Formula; Symmetry; System; Functional; Remark; Result
cubic Sr2TiGeO6; Fm-3m, No. 225; -; PBE+U; doubtful; hole mass (harmonic mean over directions) 1.062 m_e
cubic Cs2LiBiBr6; Fm-3m, No. 225; -; GGA-PBE; -; hole mass (harmonic mean over directions) 1.729 m_e
cubic TiSiO4; F-43m, No. 216; at 3 GPa; GGA-PBE; doubtful; hole mass (harmonic mean over directions) 1.648 m_e
orthorhombic LaScHf2O7; Immm, No. 71; C2 order with 67% unlike pairs; revPBE; doubtful: the cells may differ in a second way, such as a distortion that only some of them made, so their differences needn't come from the stated change; hole mass (harmonic mean over directions) 1.354 m_e
rhombohedral PbAl2ZrO6; R32, No. 155; on the lattice of BaAl2ZrO6; r2SCAN meta-GGA; -; hole mass (harmonic mean over directions) 1.404 m_e
cubic Rb2SiF6; Fm-3m, No. 225; -; GGA-PBE; doubtful; hole mass (harmonic mean over directions) 8.277 m_e
trigonal ordered SnS1.5Se0.5; P3m1, No. 156; -1.2% biaxial strain in the (0001) plane; PBEsol+D3; -; hole mass (harmonic mean over directions) 0.503 m_e
tetragonal ordered Cu3Ta0.5Nb0.5Se4; P-42m, No. 111; -; PBE+rVV10L; -; hole mass (harmonic mean over directions) 0.592 m_e
monoclinic Rb4Pd3Ni3S8; C2, No. 5; +1% biaxial strain in the (001) plane; GGA-PBE; doubtful; hole mass (harmonic mean over directions) 3.430 m_e
monoclinic ordered Hf0.25Zr0.5Ti0.25O2; Pm, No. 6; +3% biaxial strain in the (001) plane; GGA-PBE; -; "hole mass (harmonic mean over directions) 2.633 m_e; energy relative to the unstrained cell 10.12 meV/atom; mean in-plane stress, positive in tension 2.649 GPa"
ordered TiS0.5Se1.5; -; 2D sheet; r2SCAN meta-GGA; -; hole mass (harmonic mean over directions) 0.481 m_e
monoclinic GeSiN2O; Cm, No. 8; +2% uniaxial strain along [010]; GGA-PBE; doubtful; hole mass (harmonic mean over directions) 2.463 m_e
tetragonal ordered CsSnCl1.5Br1.5; P-4m2, No. 115; -; PBEsol+D3; -; hole mass (harmonic mean over directions) 0.039 m_e
monoclinic ordered Ge0.5Si0.5O2; P21, No. 4; +1.6% biaxial strain in the (001) plane; revPBE+D3(BJ); doubtful; hole mass (harmonic mean over directions) 2.857 m_e
trigonal Ag2InScO4; P-3m1, No. 164; -; GGA-PBEsol; doubtful; hole mass (harmonic mean over directions) 0.699 m_e
tetragonal Tl3GeF7; P4/mbm, No. 127; -1.6% biaxial strain in the (001) plane; GGA-PBEsol; -; "hole mass (harmonic mean over directions) 1.089 m_e; energy relative to the unstrained cell 1.425 meV/atom; mean in-plane stress, positive in tension -0.627 GPa"
orthorhombic HfSi2O6; C222, No. 21; -; mBJ; doubtful; hole mass (harmonic mean over directions) 3.247 m_e
cubic Cs2FBr; Fm-3m, No. 225; -; GGA-PBEsol; -; hole mass (harmonic mean over directions) 2.071 m_e
1:2 ordered perovskite Ba3MgNb2O9; -; -2.4% uniaxial strain along [0001]; r2SCAN+rVV10; -; hole mass (harmonic mean over directions) 1.362 m_e
tetragonal MgTiO3; P4mm, No. 99; -; DFT-LDA; doubtful; hole mass (harmonic mean over directions) 1.422 m_e
tetragonal NaBr2F; P4/mmm, No. 123; -; PW91; doubtful: the gap is so narrow that the bands may be inverted; hole mass (harmonic mean over directions) 1.036 m_e
rhombohedral ordered Sn0.1Ge0.2Si0.7; R3m, No. 160; -; LAK; -; hole mass (harmonic mean over directions) 0.240 m_e
paraelectric LiNbO3; -; at 16 GPa; GLLB-SC; -; hole mass (harmonic mean over directions) 0.876 m_e
rocksalt RbBr; -; -1% uniaxial strain along [001]; DFT-LDA; -; hole mass (harmonic mean over directions) 1.234 m_e
half-Heusler HfCoBi; F-43m; -; GGA-PBEsol; doubtful; hole mass (harmonic mean over directions) 0.405 m_e
CuBiO2; Immm; -; LAK; -; hole mass (harmonic mean over directions) 1.514 m_e
monoclinic ordered In0.25Ga0.5Al0.25P; Pm, No. 6; +2% uniaxial strain along [001]; GGA-PBE; -; "hole mass (harmonic mean over directions) 0.258 m_e; energy relative to the unstrained cell 3.045 meV/atom; uniaxial stress, positive in tension 2.294 GPa"
monoclinic Ba2LaTaO6; C2/m, No. 12; +1% biaxial strain in the (001) plane; RPBE; -; hole mass (harmonic mean over directions) 1.792 m_e
GeSe; -; 2D sheet, +1.5% biaxial strain in its plane; PW91; -; hole mass (harmonic mean over directions) 0.291 m_e
trigonal ordered Sc0.25Ga0.25Al0.5N; P3m1, No. 156; -1.5% biaxial strain in the (0001) plane; GGA-PBEsol; -; "hole mass (harmonic mean over directions) 0.780 m_e; energy relative to the unstrained cell 5.970 meV/atom; mean in-plane stress, positive in tension -5.513 GPa"
tetragonal Pb2SiO4; I4/mmm, No. 139; -; DFT-LDA; -; hole mass (harmonic mean over directions) 0.795 m_e
Hf2Zr3O10; R-3m; +3% biaxial strain in the (0001) plane; RPBE; -; hole mass (harmonic mean over directions) 0.722 m_e